Simulation summary

Task: estimate the HSE06 result for Ge on P's site in zinc-blende InP (space group F-43m) (charge 0, spin 1/2, about C1 symmetry, nucleus: P with 4 In at 2.56 to 2.59 Å, 4.11 Å from the atom with the most spin) (remark: sensitive to the k-mesh; the isotropic part lacks core polarization).
Answer: isotropic ³¹P hyperfine coupling a 41.9 MHz and axial ³¹P hyperfine coupling b (A∥ = a + 2b) 26.5 MHz

Q: What does r2SCAN on HSE06 geometries give for gallium on the phosphorus site (Ga$_{P}$) in zinc-blende GaP (space group F$\bar{4}$3m) (charge 0, spin 1, about C3v symmetry, nucleus: P with 4 Ga at 2.33 to 2.36 Å, 4.0 Å from the atom with the most spin, mean of 3 alike) (remark: the ground state is unsure; the isotropic part lacks core polarization)?
A: The isotropic ³¹P hyperfine coupling a is 9.52 MHz and the axial ³¹P hyperfine coupling b (A∥ = a + 2b) is 4.50 MHz.